First-principles data

We ran DFT-LDA on N_C in TiV2C2 (No. 71) (dopant: N, 7.14%) and found that its DOS near EF (about ±0.4 eV) is 0.436 states/eV per atom.
We ran r²SCAN on ScNiAlN (No. 129) and found that its volume per atom is 12.8 A^3/atom.
When a neutral Se vacancy (site 4 of 4) in Sn3Ge5Se5Te3 (Cm) (32-atom cell) is calculated with HSE, the theoretical widest DOS gap near the Fermi level EF is 0.745 eV and the theoretical energy gap between occupied and unoccupied states is 0.745 eV.
When MoSTe (P-6m2) is calculated with rev-vdW-DF2, the theoretical energy gap between occupied and unoccupied states is 0.000 eV.
When Ti3Pt5 (No. 123) is calculated with GGA-PBEsol, the DOS near EF (about ±0.2 eV) is 0.511 states/eV per atom.
We ran r²SCAN on ZrPdAg (No. 194) and found that its lattice constant a is 4.748 Å, its lattice parameter c is 5.556 Å, its volumetric mass density is 9.356 g/cm^3, its average nearest-neighbor distance ⟨dNN⟩ is 2.753 Å and its minimum interatomic distance is 2.741 Å.
When a (1 0 0)-oriented LaInOSe2 surface (No. 129) (slab thickness = 4.1 Å) is calculated with DFT-LDA (remark: doubtful: it includes the strain energy of another functional's geometry), the surface formation energy is 0.48 J/m^2.
We ran DFT-LDA on Ta2CdBr6 (No. 12) and found that its theoretical energy gap is 0.00 eV.
We ran HSE on the (100) surface of RbKBi2O4 (C2) (9.8 Å film) and found that its theoretical lowest direct band-gap energy E_dir is 3.204 eV.
We ran rev-vdW-DF2 on a nanosheet of Mo2STe3 (No. 31) (1L) and found that its hole effective mass (harmonic mean over directions) is 1.273 m₀.
When a (1 0 0)-oriented AgGa2AsSe2 surface (No. 119) (slab thickness = 10.0 Å) is calculated with r2SCAN+D4, the surface formation energy is 0.62 J/m^2.
We ran PET-MAD-S 1.6 (machine-learned potential) on Sc substituting for Ge (7-fold site) in Pt3Ge2 (Cmcm) (1 in 12) and found that its substitutional energy is -1.20 eV.
In experiments on MnAl (τ, P4/mmm), the ordered moment is 1.94 μB (for Mn). We ran DFT-LDA on manganese aluminum (No. 123) and found that its DOS near EF (about ±0.2 eV) is 0.552 states/eV per atom, its Fermi-surface average of vF is 4.640 10⁵ m/s, its spin polarization near the Fermi level is -43.44 % and its largest on-site spin moment is 2.486 μ_B.
We ran HISS on the (11-20) surface of In2Ga2P3As (P3m1) (8.0 Å film) and found that its theoretical lowest direct band-gap energy E_dir is 2.536 eV.
When a (0 1 0)-oriented TaW3 surface (No. 71) (slab thickness = 9.0 Å) is calculated with DFT-LDA, the E_vac − EF is 4.61 eV.
We ran DFT-LDA on SrPb2Te2Se (No. 12) (remark: doubtful: it includes the strain energy of another functional's geometry) and found that its E_mix (ref. SrPb2Te3 and SrPb2Se3, both P-3m1) is 5.599 meV per atom.